Calculated properties

According to transition-state theory on optB88-vdW//r2SCAN+rVV10, the reaction SiMe2(NMe2)2 → SiMe2(NMe2)* + NMe2* (SiMe2(NMe2)2 = bis(dimethylamino)dimethylsilane) on clean W(110) (1.13 nm² cell, gas at 10 Pa) (remark: r2SCAN+rVV10 missed its lab check on sticking probabilities; crowded by its periodic images) has a log10(net TOF / s⁻¹) at 150 °C, without competing reactions of 4.3, a log10(net TOF / s⁻¹) at 250 °C, without competing reactions of 4.3, a log10(net TOF / s⁻¹) at 350 °C, without competing reactions of 4.2 and a log10(net TOF / s⁻¹) at 450 °C, without competing reactions of 3.1.
At the transition-state theory on r2SCAN+rVV10 level, the reaction O-[C4H12NSi]* + MoOCl4 → O-MoOCl3* + [C4H12NSi]Cl at a full inhibitor layer of bis(dimethylamino)dimethylsilane (bound by SiMe2(NMe2)2 + H* → SiC4H12N* + C2H7N; 1.8 per nm²), less one molecule per cell, on amorphous Al2O3 with 7.2 OH per 100 Å² of surface (1.11 nm² cell, gas at 10 Pa) (remark: not checked against measurements; an unconfirmed saddle; one patch of a glass that a learned potential made; other bonds change too; the slab has a lower form; with estimated vibrations) shows a log10(net TOF / s⁻¹) at 250 °C, without competing reactions of 3.6, a log10(net TOF / s⁻¹) at 400 °C, without competing reactions of 2.7 and a log10(net TOF / s⁻¹) at 550 °C, without competing reactions of 2.0.
According to transition-state theory on rev-vdW-DF2//r2SCAN+rVV10, the reaction O-[C2H6ClSi]* + Hf(NMe2)4 → O-Hf(NMe2)3* + [C2H6ClSi]NMe2 (Hf(NMe2)4 = tetrakis(dimethylamido)hafnium) at a full inhibitor layer of dichlorodimethylsilane (bound by SiMe2Cl2 + H* → SiC2H6Cl* + HCl; 2.8 per nm²) on amorphous SiO2 with 4.1 OH per 100 Å² of surface (1.45 nm² cell, gas at 10 Pa) (remark: not checked against measurements; an unconfirmed saddle; one patch of a glass that a learned potential made; the slab has a lower form; with estimated vibrations) has a log10(net TOF / s⁻¹) at 150 °C, without competing reactions of -32.4, a log10(net TOF / s⁻¹) at 250 °C, without competing reactions of -27.2 and a log10(net TOF / s⁻¹) at 350 °C, without competing reactions of -23.7.
According to transition-state theory on optB88-vdW//r2SCAN+rVV10, the reaction [C8H17O3P]H* + RuO4 → [C8H17O3P]ORuO2(OH)* at a full inhibitor layer of octylphosphonic acid (bound by OctPO3H2 + NH2* → PC8H18O3* + NH3; 4.3 per nm²) on a-Si3N4 with 4.3 NH2/nm² and 4.3 NH/nm² (1.16 nm² cell, gas at 10 Pa) (remark: not checked against measurements; its edge-sharing tetrahedra may be unusually reactive; one patch of a glass that a learned potential made; the slab has a lower form; with estimated vibrations) has a log10(net TOF / s⁻¹) at 150 °C, without competing reactions of -5.3, a log10(net TOF / s⁻¹) at 250 °C, without competing reactions of -4.1 and a log10(net TOF / s⁻¹) at 350 °C, without competing reactions of -3.3.
At the transition-state theory on rev-vdW-DF2//r2SCAN+rVV10 level, the reaction Ru(dmpd)2 → C14H21Ru* + H* (by C-H scission; Ru(dmpd)2 = bis(2,4-dimethylpentadienyl)ruthenium) at a full inhibitor layer of bis(dimethylamino)dimethylsilane (bound by SiMe2(NMe2)2 → SiC6H17N2* + ½ H2; 1.9 per nm²), less one molecule per cell, on clean Ru(0001) (1.57 nm² cell, gas at 10 Pa) (remark: not checked against measurements; a higher saddle may lie on the way; a spectator ligand has slipped on or left its metal; an unconfirmed saddle; assumes that the H is carried off; the inhibitors move aside, over an unknown barrier; with estimated vibrations) shows a log10(net TOF / s⁻¹) at 150 °C, without competing reactions of 4.2, a log10(net TOF / s⁻¹) at 250 °C, without competing reactions of 4.1 and a log10(net TOF / s⁻¹) at 350 °C, without competing reactions of 3.7.
At the transition-state theory on ωB97M-V//r2SCAN+rVV10 level, the reaction Hf(NMe2)4 → HfC8H24N4(H)* (in which the surface's O-H bond parts, with what it took from the surface in brackets; Hf(NMe2)4 = tetrakis(dimethylamido)hafnium) at a full inhibitor layer of pivalic acid (bound by tBuCOOH + OH* → C5H9O2* + H2O; 3.3 per nm²), less one molecule per cell, on amorphous HfO2 with 6.7 OH per nm² (1.19 nm² cell, gas at 10 Pa) (remark: not checked against measurements; a product has no bond to the surface, and might desorb; an unconfirmed saddle; one patch of a glass that a learned potential made; the product can fall back, so it assumes a further step that takes 1 s; with estimated vibrations) shows a log10(net TOF / s⁻¹) at 150 °C, without competing reactions of -14.4, a log10(net TOF / s⁻¹) at 250 °C, without competing reactions of -15.6 and a log10(net TOF / s⁻¹) at 350 °C, without competing reactions of -16.5.
According to transition-state theory on optB88-vdW//r2SCAN+rVV10, the reaction HfCl4 → HfCl3* + Cl* at a full inhibitor layer of methanesulfonic acid (bound by MeSO3H → CH3SO3* + ½ H2; 5.4 per nm²) on clean Cu(111) (1.48 nm² cell, gas at 10 Pa) (remark: not checked against measurements; an inhibitor lifts off the surface, over an unknown barrier; from a constrained structure, not a true saddle; includes a rearrangement of the surface; the inhibitors move aside, over an unknown barrier; the reference layer relaxed to a lower form; the top may be a constrained point on the way into the layer; with estimated vibrations) has a log10(net TOF / s⁻¹) at 150 °C, without competing reactions of 4.2, a log10(net TOF / s⁻¹) at 250 °C, without competing reactions of 4.1 and a log10(net TOF / s⁻¹) at 350 °C, without competing reactions of 3.7.
At the transition-state theory on r2SCAN+rVV10 level, the reaction Ru(EtCp)2 → C14H17Ru* + H* (by C-H scission; Ru(EtCp)2 = bis(ethylcyclopentadienyl)ruthenium) at a full inhibitor layer of (dimethylamino)trimethylsilane (bound by SiMe3(NMe2) → SiC5H14N* + ½ H2; 2.0 per nm²), less one molecule per cell, on clean Mo(110) (1.54 nm² cell, gas at 10 Pa) (remark: not checked against measurements; an unconfirmed saddle; assumes that the H is carried off; with estimated vibrations) shows a log10(net TOF / s⁻¹) at 150 °C, without competing reactions of 4.2, a log10(net TOF / s⁻¹) at 250 °C, without competing reactions of 4.1 and a log10(net TOF / s⁻¹) at 350 °C, without competing reactions of 4.1.